First-principles data

LAK on r²SCAN+rVV10 geometries run on 2H-phase MoTe₂ (P63/mmc) with 2% Re-for-Mo substitution (dopant concentration 2.6×10²⁰ cm⁻³), bulk layered crystal, periodic neutral dopants, undoped r2SCAN+rVV10 lattice, site symmetry mm2, no SOC (remark: not checked against measurements; another form is close in energy, and other methods may prefer it) finished: share of the conduction band edge on Re = 1.6 %, spin splitting of the conduction band edge (minority minus majority) = 0.000 eV
TASK on r²SCAN geometries run on InGaZnO4 (R3m) with Re on 11.1% of the In sites (1.4×10²¹ cm⁻³), crystal with Ga and Zn in separate layers, periodic array of neutral dopants, at the undoped r2SCAN lattice, no spin-orbit coupling (remark: not checked against measurements) finished: share of the conduction band edge on Re = 1.5 %, spin splitting of the conduction band edge (minority minus majority) = 0.040 eV